MN15 gives PbSnSe$_{2}$ (Amm2, #38) a theoretical smallest valence-to-conduction band gap at the same k-point of 2.176 eV.